According to HSE06, S on O's site next to a vacancy of Si in alpha-quartz SiO2 (space group P3221) (charge -1, spin 1/2, about C1 symmetry, nucleus: O with 2 Si at 1.60 to 1.83 Å, 2.77 Å from the atom with the most spin) (remark: this charge is never the stable one) has an isotropic ¹⁷O hyperfine constant A_iso of -4.56 MHz, an A_dip(¹⁷O) (A∥ = A_iso + 2A_dip) of -2.06 MHz, an e²qQ/h for ¹⁷O of -6.51 MHz, an asymmetry parameter of the electric-field-gradient (EFG) tensor of 0.17, a Voronoi spin population of the atom of 0.014 electrons and a spin-up minus spin-down s occupation in the atom's PAW sphere of 0.001 electrons.
According to rev-vdW-DF2, gaseous CdI2 (corresponding to the crystal of space group P3m1 with a primitive cell of 13 formula units) has a net dipole moment of 0.00 D.
At the DD-r2SCAN level, fluorine substituting for oxygen in alpha-quartz germanium dioxide (M_tot = 0 μ_B at q = +1, M_tot = 1 μ_B at q = 0) (remark: one charge is never the lowest (negative U); such values missed their lab check) shows a vertical optical transition energy for electron ionization at q = 0 of 4.58 eV and a vertical emission energy for recombination of a valence band hole with the defect in charge state 0 of 3.25 eV.
At the r2SCAN on r2SCAN+rVV10 geometries level, the reaction Al-O + NH3 → Al-NH2 + H-O of one molecule with one Al-O bond in amorphous phase of Al3O3N (at one 1.78 Å bond picked for a low transition state and for a low product, with the attacked Al bonded to 4 O and 1 N, and the leaving O to 3 Al at angles of 131° and 134° to the bond) (remark: the same calculation in r2SCAN+rVV10 missed its lab check on reaction energies; a learned potential made the glass; other bonds change too; the search is unsure in glasses with a metal; the attacked bond doesn't fully break) shows a reaction energy ΔE referenced to the isolated molecule and the bare glass, negative if favorable of 0.36 eV.